First-principles data

[HSE06] bixbyite In2O3, bismuth substituting for indium, charge +1, spin 1/2, on the In site with 6 O at a mean 2.19 Å, about C2 symmetry, nucleus: In with 6 O at 2.12 to 2.26 Å, 3.42 Å from the atom with the most spin, mean of 2 alike (remark: the sign means little, as η is near 1): ¹¹⁵In nuclear quadrupole coupling constant = -84.0 MHz, EFG asymmetry (V_xx − V_yy)/V_zz = 0.93